CuNbS3 in Pnma, S-site vacancy (VS), 4c site (0.42, 0.25, 0.67), most favorable growth conditions for this defect / r2SCAN with HSE06 band edges (remark: further charges may be stable) / defect formation enthalpy with the Fermi energy at midgap: 1.12 eV
Ca3Ga2Si3O12 garnet(110) slab, top layer half a layer of Ga2O2, then O, 2 O, CaSi, 2 O, CaSi, 2 O, CaSi, 2 O, O, Ga2O2 and O, from the bulk band edges / DFT-r2SCAN / electron affinity: 1.98 eV